First-principles data

The reaction C8H20NSi* → CH2* + C7H18NSi* at a full inhibitor layer of butyl(dimethylamino)dimethylsilane (bound by SiMe2(nBu)(NMe2) → SiC8H20N* + ½ H2; 2.0 per nm²) on bare (110) face of tungsten (cell footprint 1.48 nm²) was studied in transition-state theory on r2SCAN+rVV10 (remark: this method missed its lab check on layers' densities and losses; with estimated vibrations), where its Arrhenius Ea of the forward reaction at 250 °C equals 0.13 eV, its log10 of the forward Arrhenius prefactor in s⁻¹ at 250 °C equals 12.8, its log10(kf/s⁻¹) at 250 °C equals 11.5 and its log10 of the forward rate per site in s⁻¹ at 250 °C, ignoring the reverse reaction equals 11.5.
The reaction Mo(cht)(CO)3 → Mo(cht)(CO)2* + CO (Mo(cht)(CO)3 = tricarbonyl(cycloheptatriene)molybdenum) on non-crystalline HfO2 with 6.7 surface OH groups per square nanometer (1.19 nm² supercell, gas pressure 10 Pa) was studied in transition-state theory on r2SCAN+rVV10 (remark: this method missed its lab check on sticking probabilities; one patch of a glass that a learned potential made; the saddle may be that of another motion), where its log10(r_net / s⁻¹) per site at 150 °C, competing reactions neglected equals -8.0, its log10(r_net / s⁻¹) per site at 250 °C, competing reactions neglected equals -6.9, its log10(r_net / s⁻¹) per site at 350 °C, competing reactions neglected equals -6.2 and its log10(r_net / s⁻¹) per site at 450 °C, competing reactions neglected equals -5.6.
Within rev-vdW-DF2//r2SCAN+rVV10, the reaction O-[C3H9Si]* + GaMe3 → O-GaMe2* + [C3H9Si]Me (GaMe3 = trimethylgallium) at a full inhibitor layer of (dimethylamino)trimethylsilane (bound by SiMe3(NMe2) + H* → SiC3H9* + C2H7N; 2.8 per nm²), less one molecule per cell, on non-crystalline SiO2 with 4.1 surface OH groups per square nanometer (cell footprint 1.45 nm²) (remark: not checked against measurements; includes a rearrangement of the surface; one patch of a glass that a learned potential made; the slab has a lower form) is found to have an adsorbed-product state energy with respect to the isolated reactants of -0.02 eV and an E(separated products) − E(separated reactants) of 0.10 eV.
Within transition-state theory on r2SCAN+rVV10, the reaction HfCp2Me2 → C12H15Hf* + H* (by C-H scission; HfCp2Me2 = bis(cyclopentadienyl)dimethylhafnium) at a full inhibitor layer of trimethoxy(propyl)silane (bound by Si(nPr)(OMe)3 → SiC6H15O3* + ½ H2; 1.9 per nm²), less one molecule per cell, on bare (0001) face of ruthenium (1.57 nm² supercell, gas pressure 10 Pa) (remark: not checked against measurements; with estimated vibrations) is found to have an Ea(from adsorbed state, 250 °C) in the Arrhenius rate law of 0.43 eV, a log10(A / s⁻¹) for the reaction from the adsorbed state at 250 °C of 13.1, a log k (base 10, k in s⁻¹) for the surface reaction from the adsorbed state at 250 °C of 8.9, a log10 of the reverse rate constant in s⁻¹ at 250 °C of 3.8 and a decadic logarithm of the reaction probability per incident molecule at 250 °C of 0.0.
Tris(cyclopentadienyl)lanthanum adsorbed on a full inhibitor layer of butanethiol (bound by BuSH → C4H9S* + ½ H2; 5.6 per nm²), less one molecule per cell, on bare TiN(100) (1.78 nm² cell) was studied in r2SCAN+rVV10 (remark: not checked against measurements; the reference layer relaxed to a lower form), where its molecular ΔE_ads (negative for binding) equals -0.83 eV.
H2O adsorbed on a full inhibitor layer of isopropanol (bound by iPrOH → C3H7O* + ½ H2; 3.4 per nm²) on bare Cu(111) (1.48 nm² cell) was studied in r2SCAN+rVV10 (remark: this method missed its lab check on layers' densities and losses), where its molecular ΔE_ads (negative for binding) equals -0.39 eV.